Simulation summary

BaSr4Zn2HfN6 [No. 129] by a learned potential, on slabs that it relaxed and DFT didn't → weighted surface energy ⟨γ⟩ from the Wulff construction (slabs optimised with an ML potential, not with DFT) 0.77 J m-2, percentage area of the dominant form in the equilibrium habit, from slabs optimised with a machine-learned interatomic potential and not DFT 41 %, equilibrium morphology flatness from MLFF-optimised slabs without DFT re-optimisation 1.45, elongation of the equilibrium crystal shape from slabs relaxed with a machine-learned potential rather than DFT 1, sphericity of the equilibrium crystal shape from slabs relaxed with a machine-learning potential rather than DFT 0.85
La6Sn2C [No. 225], face: (1 0 0) by a learned potential, on slabs that it relaxed and DFT didn't → weighted surface energy ⟨γ⟩ from the Wulff construction (slabs optimised with an ML potential, not with DFT) 0.93 J m-2, percentage area of the dominant form in the equilibrium habit, from slabs optimised with a machine-learned interatomic potential and not DFT 49 %, equilibrium morphology flatness from MLFF-optimised slabs without DFT re-optimisation 1, elongation of the equilibrium crystal shape from slabs relaxed with a machine-learned potential rather than DFT 1, sphericity of the equilibrium crystal shape from slabs relaxed with a machine-learning potential rather than DFT 0.96, {100} contribution to the surface area of the equilibrium crystal shape (ECS), from slabs optimized with an ML potential rather than DFT 16 %
MoFe4Sb4 [No. 87] by a learned potential, on slabs that it relaxed and DFT didn't → weighted surface energy ⟨γ⟩ from the Wulff construction (slabs optimised with an ML potential, not with DFT) 0.82 J m-2, percentage area of the dominant form in the equilibrium habit, from slabs optimised with a machine-learned interatomic potential and not DFT 66 %, equilibrium morphology flatness from MLFF-optimised slabs without DFT re-optimisation 1, elongation of the equilibrium crystal shape from slabs relaxed with a machine-learned potential rather than DFT 1.83, sphericity of the equilibrium crystal shape from slabs relaxed with a machine-learning potential rather than DFT 0.84
Na2BaCrO5 [No. 140], face: (0 0 1) by a learned potential, on slabs that it relaxed and DFT didn't → weighted surface energy ⟨γ⟩ from the Wulff construction (slabs optimised with an ML potential, not with DFT) 0.45 J m-2, percentage area of the dominant form in the equilibrium habit, from slabs optimised with a machine-learned interatomic potential and not DFT 40 %, equilibrium morphology flatness from MLFF-optimised slabs without DFT re-optimisation 1.13, elongation of the equilibrium crystal shape from slabs relaxed with a machine-learned potential rather than DFT 1, sphericity of the equilibrium crystal shape from slabs relaxed with a machine-learning potential rather than DFT 0.89, {001} contribution to the surface area of the equilibrium crystal shape (ECS), from slabs optimized with an ML potential rather than DFT 25 %
SrMgZn3Se5 [P213] by a learned potential, on slabs that it relaxed and DFT didn't → weighted surface energy ⟨γ⟩ from the Wulff construction (slabs optimised with an ML potential, not with DFT) 0.54 J m-2, percentage area of the dominant form in the equilibrium habit, from slabs optimised with a machine-learned interatomic potential and not DFT 59 %, equilibrium morphology flatness from MLFF-optimised slabs without DFT re-optimisation 1, elongation of the equilibrium crystal shape from slabs relaxed with a machine-learned potential rather than DFT 1, sphericity of the equilibrium crystal shape from slabs relaxed with a machine-learning potential rather than DFT 0.96
HfGeBi [P4/nmm] by a learned potential, on slabs that it relaxed and DFT didn't → weighted surface energy ⟨γ⟩ from the Wulff construction (slabs optimised with an ML potential, not with DFT) 1.14 J m-2, percentage area of the dominant form in the equilibrium habit, from slabs optimised with a machine-learned interatomic potential and not DFT 24 %, equilibrium morphology flatness from MLFF-optimised slabs without DFT re-optimisation 1.49, elongation of the equilibrium crystal shape from slabs relaxed with a machine-learned potential rather than DFT 1, sphericity of the equilibrium crystal shape from slabs relaxed with a machine-learning potential rather than DFT 0.93
Rb4Ge12Si11 [No. 223], face: (1 0 0) by a learned potential, on slabs that it relaxed and DFT didn't → weighted surface energy ⟨γ⟩ from the Wulff construction (slabs optimised with an ML potential, not with DFT) 0.62 J m-2, percentage area of the dominant form in the equilibrium habit, from slabs optimised with a machine-learned interatomic potential and not DFT 53 %, equilibrium morphology flatness from MLFF-optimised slabs without DFT re-optimisation 1, elongation of the equilibrium crystal shape from slabs relaxed with a machine-learned potential rather than DFT 1, sphericity of the equilibrium crystal shape from slabs relaxed with a machine-learning potential rather than DFT 0.98, {100} contribution to the surface area of the equilibrium crystal shape (ECS), from slabs optimized with an ML potential rather than DFT 1 %
K2NaNbF6 [No. 87] by a learned potential, on slabs that it relaxed and DFT didn't → weighted surface energy ⟨γ⟩ from the Wulff construction (slabs optimised with an ML potential, not with DFT) 0.48 J m-2, percentage area of the dominant form in the equilibrium habit, from slabs optimised with a machine-learned interatomic potential and not DFT 30 %, equilibrium morphology flatness from MLFF-optimised slabs without DFT re-optimisation 1, elongation of the equilibrium crystal shape from slabs relaxed with a machine-learned potential rather than DFT 1.12, sphericity of the equilibrium crystal shape from slabs relaxed with a machine-learning potential rather than DFT 0.96
Sc27GeN24 [No. 156], face: (1 0 15) by a learned potential, on slabs that it relaxed and DFT didn't → weighted surface energy ⟨γ⟩ from the Wulff construction (slabs optimised with an ML potential, not with DFT) 2.20 J m-2, percentage area of the dominant form in the equilibrium habit, from slabs optimised with a machine-learned interatomic potential and not DFT 38 %, equilibrium morphology flatness from MLFF-optimised slabs without DFT re-optimisation 1.49, elongation of the equilibrium crystal shape from slabs relaxed with a machine-learned potential rather than DFT 1, sphericity of the equilibrium crystal shape from slabs relaxed with a machine-learning potential rather than DFT 0.90, percentage of {1 0 15} surface area in the Wulff construction (slabs optimized with an ML potential, not DFT) 0.00 %
ScOF [No. 84] by a learned potential, on slabs that it relaxed and DFT didn't → weighted surface energy ⟨γ⟩ from the Wulff construction (slabs optimised with an ML potential, not with DFT) 0.83 J m-2, percentage area of the dominant form in the equilibrium habit, from slabs optimised with a machine-learned interatomic potential and not DFT 58 %, equilibrium morphology flatness from MLFF-optimised slabs without DFT re-optimisation 1, elongation of the equilibrium crystal shape from slabs relaxed with a machine-learned potential rather than DFT 2.13, sphericity of the equilibrium crystal shape from slabs relaxed with a machine-learning potential rather than DFT 0.83
Tm6AgTe2 [No. 189], face: (0 0 1) by a learned potential, on slabs that it relaxed and DFT didn't → weighted surface energy ⟨γ⟩ from the Wulff construction (slabs optimised with an ML potential, not with DFT) 1.01 J m-2, percentage area of the dominant form in the equilibrium habit, from slabs optimised with a machine-learned interatomic potential and not DFT 43 %, equilibrium morphology flatness from MLFF-optimised slabs without DFT re-optimisation 1, elongation of the equilibrium crystal shape from slabs relaxed with a machine-learned potential rather than DFT 1.16, sphericity of the equilibrium crystal shape from slabs relaxed with a machine-learning potential rather than DFT 0.95, {001} contribution to the surface area of the equilibrium crystal shape (ECS), from slabs optimized with an ML potential rather than DFT 8 %
Li10Ba2Cu19 [No. 187] by a learned potential, on slabs that it relaxed and DFT didn't → weighted surface energy ⟨γ⟩ from the Wulff construction (slabs optimised with an ML potential, not with DFT) 0.60 J m-2, percentage area of the dominant form in the equilibrium habit, from slabs optimised with a machine-learned interatomic potential and not DFT 59 %, equilibrium morphology flatness from MLFF-optimised slabs without DFT re-optimisation 2.87, elongation of the equilibrium crystal shape from slabs relaxed with a machine-learned potential rather than DFT 1, sphericity of the equilibrium crystal shape from slabs relaxed with a machine-learning potential rather than DFT 0.77
Cu2CdGaO4 [I-42m], face: (0 0 1) by a learned potential, on slabs that it relaxed and DFT didn't → weighted surface energy ⟨γ⟩ from the Wulff construction (slabs optimised with an ML potential, not with DFT) 0.81 J m-2, percentage area of the dominant form in the equilibrium habit, from slabs optimised with a machine-learned interatomic potential and not DFT 37 %, equilibrium morphology flatness from MLFF-optimised slabs without DFT re-optimisation 1.01, elongation of the equilibrium crystal shape from slabs relaxed with a machine-learned potential rather than DFT 1, sphericity of the equilibrium crystal shape from slabs relaxed with a machine-learning potential rather than DFT 0.94, {001} contribution to the surface area of the equilibrium crystal shape (ECS), from slabs optimized with an ML potential rather than DFT 16 %
KTi3Sb4Te [No. 191] by a learned potential, on slabs that it relaxed and DFT didn't → weighted surface energy ⟨γ⟩ from the Wulff construction (slabs optimised with an ML potential, not with DFT) 0.45 J m-2, percentage area of the dominant form in the equilibrium habit, from slabs optimised with a machine-learned interatomic potential and not DFT 53 %, equilibrium morphology flatness from MLFF-optimised slabs without DFT re-optimisation 2.88, elongation of the equilibrium crystal shape from slabs relaxed with a machine-learned potential rather than DFT 1, sphericity of the equilibrium crystal shape from slabs relaxed with a machine-learning potential rather than DFT 0.78
lanthanum iron garnet (La3Fe5O12) by a learned potential, on slabs that it relaxed and DFT didn't → weighted surface energy ⟨γ⟩ from the Wulff construction (slabs optimised with an ML potential, not with DFT) 1.48 J m-2, percentage area of the dominant form in the equilibrium habit, from slabs optimised with a machine-learned interatomic potential and not DFT 32 %, equilibrium morphology flatness from MLFF-optimised slabs without DFT re-optimisation 1, elongation of the equilibrium crystal shape from slabs relaxed with a machine-learned potential rather than DFT 1, sphericity of the equilibrium crystal shape from slabs relaxed with a machine-learning potential rather than DFT 0.97
Gd2Mo3O12 [No. 230] by a learned potential, on slabs that it relaxed and DFT didn't → weighted surface energy ⟨γ⟩ from the Wulff construction (slabs optimised with an ML potential, not with DFT) 0.65 J m-2, percentage area of the dominant form in the equilibrium habit, from slabs optimised with a machine-learned interatomic potential and not DFT 77 %, equilibrium morphology flatness from MLFF-optimised slabs without DFT re-optimisation 1, elongation of the equilibrium crystal shape from slabs relaxed with a machine-learned potential rather than DFT 1, sphericity of the equilibrium crystal shape from slabs relaxed with a machine-learning potential rather than DFT 0.94